Simulation summary

Calculations on the Ca_Al–F_O complex in alpha-Al2O3 (R-3c) (charge -1, spin 1/2, about C1 symmetry, nucleus: O with 4 Al at 1.82 to 2.04 Å, 2.03 Å from the atom with the most spin) with DD-PBE0 on HSE06 geometries (remark: this charge is never the stable one) yield a Fermi contact hyperfine coupling a_iso of ¹⁷O of -151 MHz, an anisotropic ¹⁷O hyperfine coupling constant b (A∥ = a + 2b) of -10.6 MHz, a ¹⁷O NQCC of 2.39 MHz and an integrated spin magnetization in the atom's Voronoi volume of 0.100 electrons. With PBEsol on HSE06 geometries, we obtain for Zr on Si's site next to interstitial Cu in α-quartz SiO2 (P3221) (charge 0, spin 1/2, about C1 symmetry, nucleus: O with 1 Si at 1.59 Å and 1 Zr at 1.94 Å, 4.05 Å from the atom with the most spin) (remark: this charge is never the stable one) a Fermi contact hyperfine coupling a_iso of ¹⁷O of -13.8 MHz, an anisotropic ¹⁷O hyperfine coupling constant b (A∥ = a + 2b) of -0.76 MHz, a ¹⁷O NQCC of -2.47 MHz and an integrated spin magnetization in the atom's Voronoi volume of 0.008 electrons. With PBEsol on HSE06 geometries, we obtain for the Mg_Zr–Y_Zr complex in monoclinic ZrO2 (charge 0, spin 1/2, about C1 symmetry, nucleus: O with 3 Zr at 2.06 to 2.16 Å, 3.33 Å from the atom with the most spin) a Fermi contact hyperfine coupling a_iso of ¹⁷O of -10.9 MHz, an anisotropic ¹⁷O hyperfine coupling constant b (A∥ = a + 2b) of -16.1 MHz, a ¹⁷O NQCC of 0.96 MHz and an integrated spin magnetization in the atom's Voronoi volume of 0.102 electrons. Calculations on a vanadium-on-Ge substitution in rutile GeO2 (charge 0, spin 1/2, about D2h symmetry, nucleus: O with 3 Ge at 1.88 to 1.91 Å, 3.34 Å from the atom with the most spin, mean of 4 alike) with DD-PBE0 on HSE06 geometries yield a Fermi contact hyperfine coupling a_iso of ¹⁷O of -0.52 MHz, an anisotropic ¹⁷O hyperfine coupling constant b (A∥ = a + 2b) of -0.27 MHz, a ¹⁷O NQCC of 8.00 MHz and an integrated spin magnetization in the atom's Voronoi volume of 0.001 electrons. With DD-PBE0 on HSE06 geometries, we obtain for the Sc_Hf–Si_Hf complex in monoclinic HfO2 (charge -2, spin 1/2, about C1 symmetry, nucleus: O with 3 Hf at 2.07 to 2.13 Å, 2.8 Å from the atom with the most spin) a Fermi contact hyperfine coupling a_iso of ¹⁷O of -42.1 MHz, an anisotropic ¹⁷O hyperfine coupling constant b (A∥ = a + 2b) of -4.21 MHz, a ¹⁷O NQCC of 0.99 MHz and an integrated spin magnetization in the atom's Voronoi volume of 0.049 electrons. Calculations on the C_O–Sc_Hf complex in ZrHfO4 (Pc) (polar orthorhombic phase, Hf and Zr in alternate (001) planes, charge 0, spin 1/2, on the O site with 2 Hf and 1 Zr at a mean 2.11 Å, about C1 symmetry, nucleus: O with 2 Hf at 2.10 to 2.22 Å and 2 Zr at 2.12 to 2.34 Å, 4.64 Å from the atom with the most spin) with PBEsol on HSE06 geometries (remark: this charge is never the stable one) yield a Fermi contact hyperfine coupling a_iso of ¹⁷O of -6.75 MHz, an anisotropic ¹⁷O hyperfine coupling constant b (A∥ = a + 2b) of -1.59 MHz, a ¹⁷O NQCC of -1.30 MHz and an integrated spin magnetization in the atom's Voronoi volume of 0.011 electrons. Calculations on the Al_Y–Hf_Y complex in cubic Y2O3 (Ia-3) (charge 0, spin 1/2, on the Y site with 6 O at a mean 2.28 Å and the Y site with 6 O at a mean 2.28 Å, about C1 symmetry, nucleus: O with 1 Hf at 2.08 Å and 3 Y at 2.27 to 2.33 Å, 4.16 Å from the atom with the most spin) with DFT-HSE06 yield a Fermi contact hyperfine coupling a_iso of ¹⁷O of -14.4 MHz, an anisotropic ¹⁷O hyperfine coupling constant b (A∥ = a + 2b) of -2.41 MHz, a ¹⁷O NQCC of -0.88 MHz, an asymmetry of the EFG tensor of 0.51, an integrated spin magnetization in the atom's Voronoi volume of 0.054 electrons and a s-projected spin magnetization within the atom's PAW sphere of 0.002 electrons. With PBEsol on HSE06 geometries, we obtain for the Li_Ga–Ti_Ga complex in beta-Ga2O3 (C2/m) (charge +2, spin 3/2, on the Ga site with 4 O at a mean 1.84 Å and the Ga site with 6 O at a mean 2.00 Å, about Cs symmetry, nucleus: O with 3 Ga at 1.86 to 1.99 Å, 4.9 Å from the atom with the most spin, mean of 2 alike) (remark: the ground state is unsure) a Fermi contact hyperfine coupling a_iso of ¹⁷O of -9.77 MHz, an anisotropic ¹⁷O hyperfine coupling constant b (A∥ = a + 2b) of -11.1 MHz, a ¹⁷O NQCC of 2.06 MHz and an integrated spin magnetization in the atom's Voronoi volume of 0.205 electrons. With DFT-HSE06, we obtain for the N_O–Li_i complex in wurtzite ZnO (charge +1, spin 1/2, about Cs symmetry, nucleus: O with 1 Li at 1.92 Å and 4 Zn at 2.02 to 2.08 Å, 3.03 Å from the atom with the most spin, mean of 2 alike) a Fermi contact hyperfine coupling a_iso of ¹⁷O of -6.39 MHz, an anisotropic ¹⁷O hyperfine coupling constant b (A∥ = a + 2b) of -3.73 MHz, a ¹⁷O NQCC of 0.34 MHz, an asymmetry of the EFG tensor of 0.07, an integrated spin magnetization in the atom's Voronoi volume of 0.020 electrons and a s-projected spin magnetization within the atom's PAW sphere of 0.001 electrons. Calculations on Mg on In's site next to Zn on In's site in bixbyite In2O3 (Ia-3) (charge -1, spin 1/2, on the In site with 6 O at a mean 2.18 Å and the In site with 6 O at a mean 2.19 Å, about C1 symmetry, nucleus: O with 1 Zn at 2.10 Å, 1 Mg at 2.12 Å and 2 In at 2.14 to 2.20 Å, 2.87 Å from the atom with the most spin) with r2SCAN on HSE06 geometries (remark: this charge is never the stable one; in a test radical the isotropic part was over 25% off the all-electron value) yield a Fermi contact hyperfine coupling a_iso of ¹⁷O of -8.42 MHz and an anisotropic ¹⁷O hyperfine coupling constant b (A∥ = a + 2b) of -8.90 MHz. With PBEsol on HSE06 geometries, we obtain for Sn_Hf in hafnon (HfSiO4) (charge +1, spin 1/2, about C1 symmetry, nucleus: O with 1 Si at 1.61 Å, 1 Sn at 2.22 Å and 1 Hf at 2.26 Å, 2.52 Å from the atom with the most spin) a Fermi contact hyperfine coupling a_iso of ¹⁷O of -1.83 MHz, an anisotropic ¹⁷O hyperfine coupling constant b (A∥ = a + 2b) of -7.55 MHz, a ¹⁷O NQCC of 4.23 MHz and an integrated spin magnetization in the atom's Voronoi volume of 0.046 electrons. Calculations on the La_Zr–V_O complex in zircon (ZrSiO4) (charge +2, spin 1/2, about C1 symmetry, nucleus: O with 1 Si at 1.60 Å, 1 Zr at 2.15 Å and 1 La at 2.44 Å, 2.43 Å from the atom with the most spin) with DFT-HSE06 (remark: the defect's images may have set the spin's place) yield a Fermi contact hyperfine coupling a_iso of ¹⁷O of -5.42 MHz, an anisotropic ¹⁷O hyperfine coupling constant b (A∥ = a + 2b) of -15.8 MHz, a ¹⁷O NQCC of 3.53 MHz, an asymmetry of the EFG tensor of 0.56, an integrated spin magnetization in the atom's Voronoi volume of 0.087 electrons and a s-projected spin magnetization within the atom's PAW sphere of 0.001 electrons. With DFT-HSE06, we obtain for the F_O–N_O complex in rock salt MgO (charge +1, spin 1/2, about C2 symmetry, nucleus: O with 6 Mg at 2.09 to 2.11 Å, 3.02 Å from the atom with the most spin, mean of 2 alike) a Fermi contact hyperfine coupling a_iso of ¹⁷O of -0.72 MHz, an anisotropic ¹⁷O hyperfine coupling constant b (A∥ = a + 2b) of -1.50 MHz, an integrated spin magnetization in the atom's Voronoi volume of 0.006 electrons and an integrated p spin density inside the atomic PAW sphere of 0.006 electrons.